{"formula": "hexagonal AcAlSi", "sg": "P-6m2", "case": "face: (0 0 1), rich: Ac", "xc": "r²SCAN", "minimum surface energy over (001) terminations at the highest allowed actinium chemical potential [J/m²]": 0.81, "work function of the most stable (001) termination in the Ac-rich limit [eV]": 3.34}